* RhNi2Pt2 (C2/m): PBEsol+DMFT computed band gap 0.00 eV
* ordered Mg0.5Zn0.5WO4 (P2): hybrid DFT (HSE06) computed band gap 4.67 eV
* LaRhSi (001) surface (P213), 6.3 Å film: hybrid DFT (HSE06) computed band gap 0.00 eV [experiment: bulk LaRhSi (cubic, P213): band gap = 0 eV (a metal, no gap)]
* ordered Cs0.25Rb0.75Au (10-10) surface (R-3m), 8.3 Å film: hybrid DFT (HSE06) computed band gap 1.63 eV